We ran PBE on TiZrBa2O6 (space group #123) and found that its cell volume per atom is 14.1 Å3/atom.

We ran PET-MAD-S 1.6 (machine-learned potential) on ordered WSi1.5Ge0.5 (space group #38) and found that its cell volume per atom is 13.8 Å3/atom.